Calculated properties

Fm-3m LiH(100) on Cmce Ba2PdF6(100); r²SCAN+rVV10; separation work 0.46 J/m^2; shortest nearest-neighbor distance across the interface 1.86 angstrom; interfacial dipole shift -0.29 eV
Al(110) (Fm$\bar{3}$m)/AgAlS$_2$(101) (I$\bar{4}$2d); r²SCAN+rVV10; shortest nearest-neighbor distance across the interface 2.29 angstrom; interfacial dipole shift -0.67 eV
GaN(10$\bar{1}$0)/Eu interface; DFT-r2SCAN; interfacial energy σ -0.37 J/m^2
YN(100) (Fm$\bar{3}$m)/TiO$_2$(100) (P4$_2$/mnm) heterojunction; r²SCAN+rVV10 with HSE06 band edges; valence band offset ΔE$_v$ (positive if lower in TiO$_2$) 2.87 eV; conduction band offset ΔE$_c$ (positive if lower in TiO$_2$) 0.56 eV
hydrogen interstitial at the MoSi$_2$(110)/Si(111) interface, 0.49 x 10^14 cm^-2; DFT-r2SCAN (remark: the contact is strongly strained; an idealized interface; this method failed its lab check); E(impurity at interface) − E(impurity in bulk Si) -1.71 eV; impurity segregation energy (interface minus bulk MoSi$_2$) -1.32 eV
Sb(01$\bar{1}$5) (R$\bar{3}$m)/ZnSnO$_3$(11$\bar{2}$0) (R3c); r²SCAN+rVV10 with HSE06 band edges (remark: this method failed a lab check: a barrier's change between two metals on one substrate); n-type Schottky barrier -0.03 eV; p-type Schottky barrier 3.18 eV
BaTe$_2$(112) (I4/mcm)/GaAs(110) (F$\bar{4}$3m); r²SCAN+rVV10; separation work 0.65 J/m^2; shortest nearest-neighbor distance across the interface 2.67 angstrom; interfacial dipole shift -0.91 eV
CdI2 on GaS; HSE06 with r²SCAN's spin-orbit shift; calculated E$_g$(GaS) 3.297 eV; calculated E$_g$(CdI$_2$) 3.116 eV